(11-20)-oriented trigonal Na2BaS2 surface (P-3m1), thickness t = 11.4 Å | r²SCAN | surface energy σ: 0.58 J/m^2
(11-20)-oriented trigonal Zn2SSe surface (P3m1), thickness t = 5.8 Å | PBE+D4 (remark: doubtful: it includes the strain energy of another functional's geometry) | surface energy σ: 0.55 J/m^2
(010)-oriented orthorhombic ZnCd2SeTe2 surface (Imm2), thickness t = 8.7 Å | LDA | surface energy σ: 0.39 J/m^2
(100)-oriented tetragonal La2Sb surface (I4/mmm), thickness t = 9.3 Å | GGA-PBE | surface energy σ: 0.78 J/m^2
(11-20)-oriented trigonal AlNbTiC surface (P-3m1), thickness t = 7.7 Å | GGA-PBE (remark: doubtful: it includes the strain energy of another functional's geometry) | surface energy σ: 2.57 J/m^2
(110)-oriented orthorhombic CuCoFe2 surface (Pmmm), thickness t = 8.3 Å | LDA (remark: doubtful: it includes the strain energy of another functional's geometry) | surface energy σ: 2.53 J/m^2
(11-20)-oriented trigonal ZnBeO2 surface (P3m1), thickness t = 5.9 Å | MACE-MPA-0 (machine-learned potential) | surface energy σ: 0.59 J/m^2
MoPt2-type VPt2 (Immm), (001) surface, 12.6 Å film | r²SCAN (remark: doubtful: it includes the strain energy of another functional's geometry) | surface energy σ: 2.46 J/m^2
(110)-oriented B2 SiCo surface, thickness t = 13.8 Å | PET-OMat-S (machine-learned potential) | surface energy σ: 0.82 J/m^2
(11-20)-oriented hexagonal CoRh surface (P-6m2), thickness t = 5.2 Å | GGA-PBEsol | surface energy σ: 2.76 J/m^2
(001)-oriented tetragonal CuMgAs surface (P4/nmm), thickness t = 6.2 Å | GGA-PBEsol | surface energy σ: 0.66 J/m^2
(100)-oriented t-hafnium oxide surface, thickness t = 7.2 Å | WC (remark: doubtful: it includes the strain energy of another functional's geometry) | surface energy σ: 1.29 J/m^2
(0001)-oriented trigonal Ga3Pt2 surface (P-3m1), thickness t = 5.2 Å | PET-MAD-S 1.6 (machine-learned potential) | surface energy σ: 1.15 J/m^2
(0001)-oriented α-titanium(III) oxide surface, thickness t = 4.6 Å | GGA-PBE (remark: doubtful: it includes the strain energy of another functional's geometry) | surface energy σ: 1.19 J/m^2
(010)-oriented orthorhombic lithium indium diselenide surface, thickness t = 8.6 Å | r2SCAN+rVV10 (remark: doubtful: it includes the strain energy of another functional's geometry) | surface energy σ: 0.50 J/m^2
CuIn2PS2 (I-4m2), (100) surface, 6.0 Å film | PET-OMat-S (machine-learned potential) | surface energy σ: 0.55 J/m^2
(100)-oriented orthorhombic CuCoO4 surface (Cmmm), thickness t = 12.1 Å | MACE-MPA-0 (machine-learned potential) | surface energy σ: 0.63 J/m^2
(0001)-oriented hexagonal niobium disilicide surface, thickness t = 6.6 Å | GGA-PBE (remark: doubtful: it includes the strain energy of another functional's geometry) | surface energy σ: 2.29 J/m^2
(11-20)-oriented hexagonal YLa surface (P-6m2), thickness t = 5.3 Å | SevenNet-0 (machine-learned potential) | surface energy σ: 0.46 J/m^2
(11-20)-oriented rhombohedral Mg2SSe surface (R3m), thickness t = 4.1 Å | GGA-PBE | surface energy σ: 0.41 J/m^2
(11-20)-oriented rhombohedral ZnCdSe2 surface (R3m), thickness t = 8.3 Å | GGA-PBEsol | surface energy σ: 0.32 J/m^2
GaPO4 (I-4), (100) surface, 7.5 Å film | PET-OMat-S+D3(BJ) (machine-learned potential) | surface energy σ: 0.98 J/m^2
(10-10)-oriented wurtzite gallium nitride surface, thickness t = 5.5 Å | optB86b-vdW (remark: doubtful: it includes the strain energy of another functional's geometry) | surface energy σ: 1.80 J/m^2
(100)-oriented theta-CuAl2 surface (I4/mcm), thickness t = 9.0 Å | PET-OMAD-S (machine-learned potential) | surface energy σ: 1.47 J/m^2